DFT results

LiVF₆ [C2/m], neutral Li vacancy defect, 32-atom cell by PBEsol -> largest local magnetic moment (spin contribution) 0.075 μ_B
GdLa₂O₃ [P3̄m1], (101̄0) surface plane, 12.2 Å film by HSE06 (remark: doubtful: the result may have an error that comes from the set-up or the analysis) -> largest local magnetic moment (spin contribution) 6.995 μ_B
BaH2Cu3V2O10 [C2/m] by PBEsol (remark: not the ground state) -> largest local magnetic moment (spin contribution) 0.628 μ_B
Sr₂CrTaO₆ [I4/m] by r2SCAN (remark: not the ground state) -> largest local magnetic moment (spin contribution) 2.503 μ_B
Pd₃Ni [P6₃/mmc], (0001) surface plane, 8.8 Å film by r2SCAN -> largest local magnetic moment (spin contribution) 1.236 μ_B
AgCu4F8 [C2/m] by HSE06 -> largest local magnetic moment (spin contribution) 0.689 μ_B
AgCuF₃ [Pnma], (1 0 0) surface plane, 5.5 Å film by PBEsol (remark: doubtful) -> largest local magnetic moment (spin contribution) 0.000 μ_B
AuCoF₆, Ni on the Co site in a sheet, 1 in 4 by PBEsol -> largest local magnetic moment (spin contribution) 2.825 μ_B
YIrZn₄ [F4̄3m], neutral Ir vacancy defect, 24-atom cell by r2SCAN -> largest local magnetic moment (spin contribution) 0.054 μ_B
Rb₂LiCrBr₆ [P3̄m1], (101̄0) surface plane, 6.3 Å film by HSE06 -> largest local magnetic moment (spin contribution) 3.033 μ_B
CoNi₃Cu₂ [P4mm], (1 1 0) surface plane, 5.2 Å film by HSE06 (remark: doubtful: the cells may be in different spin or electronic states, so their differences needn't come from the stated change) -> largest local magnetic moment (spin contribution) 1.920 μ_B
RbCrF₆ [R3̄] by r2SCAN -> largest local magnetic moment (spin contribution) 1.006 μ_B